Simulation summary

Task: estimate the r²SCAN result for Si-doped t-Hf0.25Zr0.75O2 (P42/nmc, 6.25% Si on cation sites) (stress-free, one quasi-random Zr23Hf7Si2O64 cell) (remark: not checked against measurements).
Answer: shortest axis of the pseudocubic unit cell 5.069 angstrom, middle pseudocubic lattice parameter 5.070 angstrom and longest cell edge in the pseudocubic setting 5.244 angstrom

Task: estimate the LAK on r2SCAN geometries result for an O atom (bonded to 2 In and 1 Ga at 1.84 to 2.23 Å) in amorphous In-Ga oxide (In:Ga = 1:5) (defect-free, quenched sample 6) (remark: such values missed their lab check; a learned potential made the glass).
Answer: ¹⁷O quadrupolar coupling constant C_Q 5.71 MHz